cubic Sc2O3 [Ia-3], F on O's site next to a vacancy of O, charge -1
functional: r2SCAN meta-GGA
remark: such values missed their lab check, which had only other elements
initial-state Sc 2p binding-energy shift from the perfect crystal (one atom 3.6 Å from the defect's centre): 0.07 eV
initial-state Sc 2p binding-energy shift from the perfect crystal (one atom 3.7 Å from the defect's centre): -0.99 eV
initial-state Sc 2p binding-energy shift from the perfect crystal (one atom 4.1 Å from the defect's centre): -0.80 eV
initial-state Sc 2p binding-energy shift from the perfect crystal (one atom 4.7 Å from the defect's centre): -0.81 eV